First-principles data

crystal & symmetry & functional & remark & result \\
\hline
Cs2KInBr3Cl & Pm & HLE16 & doubtful & directional harmonic mean hole mass ⟨1/mh*⟩⁻¹ 2.380 m₀ \\
CsZnGaF6 & P312 & SCAN+rVV10 & - & atomic volume 17 Å³/atom \\
SrRuGa & P4/nmm & DFT-PBEsol & - & calculated density 6.187 g cm⁻³; mean nearest-neighbour distance 2.689 Å; lattice parameter along the a axis 4.544 Å; c-axis length 6.717 Å; average Ru-site bond length (4 nearest neighbors) 2.484 Å \\
HfZrAsP & P63mc & DFT-HSE06 & - & calculated band-gap energy 0.0 eV \\